1. baddeleyite (ZrO2), complex formed by Y replacing Zr and Cl replacing O, charge -1, spin 1/2, on the O site with 3 Zr at a mean 2.09 Å, about C1 symmetry, nucleus: Zr with 7 O at 2.00 to 2.34 Å, 3.29 Å from the atom with the most spin: HSE06 (remark: hardly checked against measurements for such a metal; the orbital term is left out, and may be large; the isotropic part lacks core polarization) b(⁹¹Zr) (axial hf coupling, A∥ = a + 2b) -0.52 MHz